## Pb(100) deposited on Ca3BN3(110)
r2SCAN+rVV10 with HSE06 band edges results
remark: this method failed a lab check: a barrier's change between two metals on one substrate
n-type SBH: 0.584 eV
p-type SBH: 0.707 eV

## film of FeP2(010) on trigonal SiO2(10-10)
r2SCAN+rVV10 with HSE06 band edges results
VBM of FeP2 relative to SiO2: 2.43 eV
CBM of FeP2 relative to SiO2: -3.82 eV